delta-WN was studied in PBEsol, where its theoretical band gap Eg equals 0.00 eV. Within HISS, a neutral cadmium vacancy defect (VCd) (site 4 of 5) in Cd₅HgSeTe₅ (P3m1, No. 156) (36-atom cell) is found to have a theoretical maximum bandgap in the neighbourhood of the Fermi energy of 0.958 eV and a theoretical highest occupied to lowest unoccupied eigenvalue gap of 0.000 eV.